DFT results

formula & space group & case & method & remark & result \\
\hline
LiBi$_4$Sb$_3$O$_{14}$ & C2/c, monoclinic & - & DFT (PBEsol) & - & VRH shear modulus G 65.94 GPa; VRH Young's modulus 169.7 GPa; Hill-averaged Poisson ratio 0.287; aggregate compressional wave velocity V$_P$ 5.235 km/s; S-wave velocity of the polycrystalline material 2.862 km/s \\
PdPtFe$_6$ & P-6m2, hexagonal & - & rev-vdW-DF2 & - & calculated band gap E$_g$ 0.00 eV \\
RhPtAgAl & F-43m, cubic & at a pressure of 5 GPa & r²SCAN+SOC & - & mean density of states in a window of roughly ±0.2 eV centred on E$_F$ 0.576 states/eV per atom; average band velocity magnitude at E$_F$ 4.260 10⁵ m/s \\
NiAl$_2$Cu$_3$ & Pmmm, orthorhombic & - & DFT-LDA & - & mean density of states in a window of roughly ±0.2 eV centred on E$_F$ 0.289 states/eV per atom \\
C$_4$S$_6$ & P2$_1$/c, monoclinic & - & HSE06+D3(BJ) & doubtful & effective mass of electrons 1.48 m₀ \\
Y$_4$IrS$_3$ & Cmmm, orthorhombic & - & SevenNet-0 (machine-learned potential) & - & volume per atom 22.2 Å³/atom \\
CaRuC & P4/nmm & - & HSE06 hybrid DFT & - & ΔH$_f$ 0.03 eV per atom \\
PbMg$_3$SrN$_4$ & Cm, no. 8 & - & PET-OMat-S (machine-learned potential) & - & volume per atom 15.1 Å³/atom \\
Lu$_8$O$_8$H$_7$F & R3m, rhombohedral & at a pressure of 10 GPa & r²SCAN+SOC & - & effective mass of electrons 0.86 m₀ \\
ZrTeFI & R3m, rhombohedral & R3m-type order, 55% pairs of dissimilar atoms & rVV10 & - & ΔH$_f$ -1.80 eV per atom \\
TiCu$_2$Al & P4/mmm, tetragonal & - & HSE12 & - & mean density of states in a window of roughly ±0.2 eV centred on E$_F$ 0.350 states/eV per atom; electron spin polarization in an energy window around E$_F$ 3.25 %; maximum atom-resolved spin moment 0.880 μB \\
LiSr$_2$AuO$_4$ & P4/mmm, tetragonal & - & DFT (PBEsol) & - & volume per atom 13.7 Å³/atom \\
AgSe2O5 & C2/c & -4.5% biaxial strain in the (001) plane, other dimensions held & r²SCAN+D3(BJ) & - & strain energy 19.06 meV atom⁻¹; ⟨σ$_∥$⟩ (tension positive) -4.911 GPa \\
C4H8N2O4 & C2/m & - & DFT-LDA & - & calculated direct band gap 2.926 eV \\
C$_{16}$H$_{12}$N$_8$O$_2$ & P-1, triclinic & - & HSE06+D3 & - & volume per atom 9.8 Å³/atom \\
CdGaSbSe & R3m & - & DFT (PBEsol) & - & VRH shear modulus G 23.47 GPa; VRH Young's modulus 61.11 GPa; C$_{11}$ 87.30 GPa; C$_{12}$ 34.20 GPa; C$_{13}$ 30.30 GPa; C$_{33}$ 98.41 GPa \\